DFT results

[LDA] ordered Hf0.75Zr0.25O2 (Amm2, no. 38), +2% [001] uniaxial strain: calculated smallest direct gap = 4.423 eV
[PBE+D3(BJ)] SiS2 (P3221, no. 154): calculated smallest direct gap = 2.488 eV